VNi2Si3 in No. 115, bismuth-on-silicon substitution (Bi(Si)) (site 1 of 3), 8.33% Bi doping; PBEsol (remark: doubtful); net μ_spin per cell: 1.111 Bohr magnetons; maximum local spin moment: 0.213 Bohr magnetons
CsRb3Cd2Sn2 in No. 6, neutral rubidium vacancy defect (VRb) (site 1 of 3), calculated in a cell of 32 atoms; r²SCAN+D3(BJ)-ATM (remark: doubtful: the moment doesn't fit the electron count, so bands are partly filled on this k-mesh); net μ_spin per cell: 0.752 Bohr magnetons; maximum local spin moment: 0.145 Bohr magnetons